{"compound": "Zn2SeTe", "space_group": "#160", "method": "r2SCAN", "remark": "without LO-TO splitting", "highest zone-center phonon [cm⁻¹]": 226}
{"compound": "BaIrNiCu", "space_group": "#160", "method": "HSE06", "remark": "without LO-TO splitting", "highest zone-center phonon [cm⁻¹]": 237}
{"compound": "Zr6PtPd", "space_group": "#200", "method": "MACE-MPA-0 (machine-learned potential)", "remark": "without LO-TO splitting", "highest zone-center phonon [cm⁻¹]": 177}
{"compound": "Cs2AuBr", "space_group": "#160", "method": "r2SCAN", "remark": "without LO-TO splitting", "highest zone-center phonon [cm⁻¹]": 80}
{"compound": "KIrTe2", "space_group": "P-3m1", "method": "r2SCAN+D3(BJ)-ATM", "remark": "without LO-TO splitting", "highest zone-center phonon [cm⁻¹]": 183}
{"compound": "In2Ga2PAs3", "space_group": "#160", "system": "under 1 GPa pressure", "method": "PET-OMAD-S (machine-learned potential)", "remark": "without LO-TO splitting", "highest zone-center phonon [cm⁻¹]": 322}
{"compound": "Sn6S3SeTe2", "space_group": "#12", "method": "PET-OMat-S (machine-learned potential)", "remark": "without LO-TO splitting", "highest zone-center phonon [cm⁻¹]": 163}
{"compound": "YAgOS", "space_group": "#166", "method": "PBEsol", "remark": "without LO-TO splitting", "highest zone-center phonon [cm⁻¹]": 478}
{"compound": "Lu3GaO6", "space_group": "#36", "system": "under 12 GPa pressure", "method": "r2SCAN", "remark": "without LO-TO splitting", "highest zone-center phonon [cm⁻¹]": 726}
{"compound": "FeNi4", "space_group": "Immm", "method": "MACE-MPA-0 (machine-learned potential)", "remark": "without LO-TO splitting", "highest zone-center phonon [cm⁻¹]": 245}
{"compound": "Pt7Ni2", "space_group": "#162", "method": "MEAM (force field)", "remark": "without LO-TO splitting", "highest zone-center phonon [cm⁻¹]": 200}
{"compound": "tantalum monoxide (TaO)", "space_group": "#166", "system": "under 4 GPa pressure", "method": "LDA", "remark": "without LO-TO splitting", "highest zone-center phonon [cm⁻¹]": 373}